cobalt digermanide(100) surface (C2/m), 7.2 Å thick layer by PET-OMat-S (machine-learned potential) → surface energy 1.02 J/m²
Be1 Te2 Zn1(010) surface (Pna21), 4.1 Å thick layer by r2SCAN meta-GGA → surface energy 0.27 J/m²
Hf2N2Se (Immm), (100) surface, 12.4 Å film by r2SCAN meta-GGA → surface energy 1.78 J/m²
Al2 Mo4 Ta1 W1(11-20) surface (R-3m), 4.4 Å thick layer by EAM (force field) → surface energy 1.64 J/m²
In1 Rh3(100) surface (Pmmn), 4.5 Å thick layer by PET-OMAD-S (machine-learned potential) → surface energy 1.49 J/m²
Zr4NiGe (I422), (100) surface, 13.0 Å film by DFT (PBEsol) → surface energy 2.21 J/m²
TiW4 (I4/m), (101) surface, 8.6 Å film by DFT-LDA (remark: doubtful: it includes the strain energy of another functional's geometry) → surface energy 4.04 J/m²
hexagonal lanthanum bromide(0001) surface, 15.6 Å thick layer by DFT-LDA (remark: doubtful: it includes the strain energy of another functional's geometry) → surface energy 0.46 J/m²